r2SCAN predicts that Ba5 O15 Sb3 Ta1 (space group No. 156) has an E_form of -2.59 eV atom⁻¹.

r2SCAN gives Bi1 Cu1 Hf2 N4 (space group No. 63) (remark: doubtful: it includes the strain energy of another functional's geometry) an E_form of -0.84 eV atom⁻¹.

r2SCAN predicts that Cd3 Se1 Sn2 Te4 (space group No. 160) (remark: doubtful: the cell's symmetry or starting geometry may have kept it from a lower structure) has an E_form of -0.38 eV atom⁻¹.

HSE06 predicts that ordered ZrS1.5Se0.25Te0.25 (space group No. 156) (remark: doubtful: it includes the strain energy of another functional's geometry) has an E_form of -1.61 eV atom⁻¹.

PBEsol predicts that Hf1 Mn1 Pd6 (space group No. 123) has an E_form of -0.56 eV atom⁻¹.

MACE-MPA-0 (machine-learned potential) predicts that Pb3 Sn1 Te5 Zn1 (space group No. 160) has an E_form of -0.34 eV atom⁻¹.

PBEsol predicts that Hf6AlGa (space group P-6m2) has an E_form of -0.25 eV atom⁻¹.

mBEEF predicts that Al4 Ge2 Ni1 Y1 (space group No. 166) (remark: doubtful: it includes the strain energy of another functional's geometry) has an E_form of -0.54 eV atom⁻¹.

r2SCAN predicts that Cu2 Si1 Zr1 (space group No. 194) has an E_form of -0.41 eV atom⁻¹.

PET-OMat-S (machine-learned potential) gives Ni2 Sc2 Zn1 (space group No. 71) an E_form of -0.50 eV atom⁻¹.

TPSS predicts that Ca2 O8 Pb3 (space group No. 12) (remark: doubtful: it includes the strain energy of another functional's geometry) has an E_form of -1.64 eV atom⁻¹.

LDA gives NaMoTl2F6 (space group Fm-3m) (remark: doubtful: it includes the strain energy of another functional's geometry) an E_form of -2.30 eV atom⁻¹.

r2SCAN predicts that Al4 As3 In2 P3 (space group No. 156) has an E_form of -0.56 eV atom⁻¹.

AM05 predicts that Fe3 Mn1 Se4 (space group No. 111) (remark: doubtful: it includes the strain energy of another functional's geometry) has an E_form of -0.21 eV atom⁻¹.

PBEsol predicts that Sc4Bi3Se (space group Pm-3m) (Immm order with 50% unlike pairs) has an E_form of -0.92 eV atom⁻¹.

MACE-MPA-0 (machine-learned potential) gives IrRu7 (space group Fm-3m) an E_form of 0.07 eV atom⁻¹.